Simulation summary

HSE06 hybrid DFT predicts that the (110) surface of Rh8Cu (I4/mmm) (22.6 Å film) (remark: doubtful: it includes the strain energy of another functional's geometry) has a surface energy of 2.47 J m⁻².

r2SCAN meta-GGA gives the (010) surface of Ga4Se3Te3 (Cm) (6.1 Å film) a surface energy of 0.36 J m⁻².

r2SCAN meta-GGA gives a (10-10) slab of hexagonal InNi2Mg (P6_3/mmc, hexagonal) (7.4 Å thick film) a surface energy of 1.74 J m⁻².

optPBE-vdW predicts that the (110) surface of Ba3LaO4 (Pmn21) (11.5 Å film) (remark: doubtful: it includes the strain energy of another functional's geometry) has a surface energy of 0.30 J m⁻².

r2SCAN+D3(BJ) predicts that a (110) slab of tetragonal AgNbZr2 (P4/mmm, tetragonal) (9.6 Å thick film) has a surface energy of 2.07 J m⁻².

HISS predicts that a (010) slab of orthorhombic MoTaSi (Ima2, orthorhombic) (12.0 Å thick film) (remark: doubtful: it includes the strain energy of another functional's geometry) has a surface energy of 3.44 J m⁻².

r2SCAN meta-GGA gives a (110) slab of orthorhombic Pt4CoFe5 (Pmmm, orthorhombic) (4.3 Å thick film) a surface energy of 1.82 J m⁻².

r2SCAN meta-GGA gives the (10-10) surface of AgSnCl3 (R-3) (4.1 Å film) a surface energy of 0.07 J m⁻².